{"formula": "antipolar Pbca phase of Hf0.5Zr0.5O2 with Cd substituted on 9.38% of the cation sites and 4.69% of the O sites vacant for charge compensation", "case": "relaxed lattice parameters and positions (zero stress), one Zr15Hf14Cd3O61 SQS, no configurational averaging", "xc": "r2SCAN+rVV10", "effective CN of Cd": 5.8, "average bond distance of Cd to its bonded neighbors [Å]": 2.293, "effective CN of Hf": 6.6, "average bond distance of Hf to its bonded neighbors [Å]": 2.122, "effective CN of Zr": 6.6, "average bond distance of Zr to its bonded neighbors [Å]": 2.146}
{"formula": "adsorbed TaF5 + adsorbed Al → adsorbed TaF4 + adsorbed AlF on Al-terminated Al3Ta(110)", "xc": "r2SCAN+rVV10//rev-vdW-DF2", "remark": "this method puts whole depositions too far uphill", "reaction energy for separately adsorbed reactants and products [eV]": 0.21}
{"formula": "Si-I", "case": "Au_i center, charge state +1, free-carrier scattering neglected, defect concentration 1 × 10²⁰ cm⁻³, T = 300 K, RTA", "xc": "PBEsol (partly with r2SCAN force constants) + T-matrix and Boltzmann transport", "remark": "the same calculation in r2SCAN missed its lab check on dopants that give free carriers; from a small supercell, whose images affect the defect strongly; rough, as an atom is too loosely held to be harmonic", "ν at 50% cumulative κ_L [THz]": 2.6, "MFP at the 50% point of the phonon thermal conductivity accumulation function [nm]": 95}
{"formula": "bond cleavage in Si3H8* giving SiH3SiH2SiH2* + H* on Si-terminated C54-TiSi2(111) after preadsorption of 10.3 Cl atoms nm⁻²", "case": "A = 1.36 nm²", "xc": "harmonic transition-state theory on optB88-vdW//rev-vdW-DF2", "remark": "the same calculation in rev-vdW-DF2 missed its lab check on clean surfaces' barriers; the surface itself rearranges; the layer rearranges into a lower form than its reference; an adsorbed state may be short-lived; it may split as it lands; the layer has a lower arrangement that the search missed; counts from the reactant's rearranged layer; the top may be too high, as its layer is in a higher form than the reactant's; may include a further rebuilding of the surface", "200 °C forward rate constant, log10(k/s⁻¹)": -10.5, "300 °C forward rate constant, log10(k/s⁻¹)": -6.6, "400 °C forward rate constant, log10(k/s⁻¹)": -3.8}
{"formula": "monoclinic HfO2", "sg": "P2_1/c, #14", "case": "nearest-neighbor Si_Hf–N_i pair, charge -1, at a 4-fold site of O, C1 symmetry, local vibrational mode: the 2nd highest of 4", "xc": "HSE06 at r2SCAN's lattice", "remark": "its lab check passed, but had no case like this", "wave number within the harmonic approximation [cm⁻¹]": 917}
{"formula": "a-Si3N4 with 4.3 NH2/nm² and 4.3 NH/nm²", "case": "reaction [C2F3O2]* + HfCl4 → Cl* + [C2F3O2]HfCl3 at a full inhibitor layer of CF3COOH (bound by CF3COOH + NH2* → C2O2F3* + NH3; 3.4 per nm²), supercell area of 1.16 nm²", "xc": "r2SCAN+rVV10", "remark": "one patch of a glass that a learned potential made; the slab has a lower form", "atoms-in-molecules (AIM) charge of the reacting Si atom at the transition state [e]": 3.08, "atoms-in-molecules (AIM) charge of the reacting O atom at the transition state [e]": -1.31, "atoms-in-molecules (AIM) charge of the reacting Hf atom at the transition state [e]": 2.47, "atoms-in-molecules (AIM) charge of the reacting Cl atom at the transition state [e]": -0.70}
{"formula": "PdSi", "sg": "Pnma, #62", "case": "V_Pd center", "xc": "r²SCAN", "remark": "this method missed its lab check on diffusion in compounds; a lower path may exist", "E_m (∥ a) [eV]": 2.30, "Q_a (E_f + E_m), stoichiometric crystal at 300 °C [eV]": 3.10, "c-axis migration barrier [eV]": 2.30, "Q∥c (formation plus migration), stoichiometric crystal at 300 °C [eV]": 3.10}
{"formula": "α-Al2O3", "sg": "R-3c, #167", "case": "nearest-neighbor C_O–N_O pair, charge +1, spin 1, about C1 symmetry, nucleus: N with 1 C at 1.37 Å and 3 Al at 1.90 to 2.05 Å, part of the defect, 1.37 Å from the atom with the most spin", "xc": "r2SCAN on HSE06 geometries", "remark": "the ground state is unsure; in a test radical the isotropic part was over 25% off the all-electron value", "isotropic ¹⁴N hfcc [MHz]": 8.57, "¹⁴N anisotropic hyperfine constant b (A∥ = a + 2b) [MHz]": 5.61}
{"formula": "dissociation of adsorbed CH3N(C)CH3 into adsorbed CH3N(C)CH2 and H on Cu(111)", "xc": "optB88-vdW//rev-vdW-DF2", "remark": "the same calculation in rev-vdW-DF2 missed its lab check", "activation energy (E_a) relative to the adsorbed reactant state [eV]": 1.67}
{"formula": "α-quartz SiO2", "sg": "P3221", "case": "As on Si's site next to a vacancy of O, in its lowest form at each charge", "xc": "HSE", "remark": "not checked against measurements", "(-1/0) charge transition level above the VBM [eV]": 5.32, "rate of change with pressure of E_T − E_V for the (0/-1) level [meV/GPa]": 43, "pressure coefficient of the (0/-1) transition level relative to the conduction band, as depth below the CBM [meV/GPa]": 62}
{"formula": "the gas-phase abstraction Ti(N(CH3)2)3Cp + H → Ti(CH3NCH2)(N(CH3)2)2Cp + H2", "xc": "PBE0-D3(BJ)//ωB97X-D3(BJ)", "remark": "the same calculation in ωB97M-V missed its lab check on transition metals' reaction enthalpies", "Δ_rH(298 K) [kJ/mol]": -81.2}
{"formula": "AsTa", "sg": "I4_1md, #109", "case": "freestanding NW (wire axis ∥ [110], D = 0.6 nm), 8 atoms per unit cell, composition Ta4As4, T = 300 K, transport along the wire axis", "xc": "RPBE on rescaled r2SCAN geometries", "remark": "not checked against measurements; partly reconstructed from the ideal cut", "ballistic conductance G_b [G₀]": 3.00, "G_ballistic/A [×10¹⁵ S/m²]": 0.798, "Sharvin conductance per unit area relative to the bulk value": 18.3, "relative conductivity σ/σ_bulk (constant-τ approximation, same τ for both)": 31.7}